Calculated properties

Calculations on cubic silver (Ag) (Fm-3m) ((001)[110] shear loading, all other σij = 0) with DFT (r2SCAN) (remark: past the first instability in r2SCAN) yield a shortest Ag-Ag distance (among the unstrained crystal's neighbours, at the highest stress) of 2.8 Å and a longest Ag-Ag distance (among the unstrained crystal's neighbours, at the highest stress) of 3.21 Å.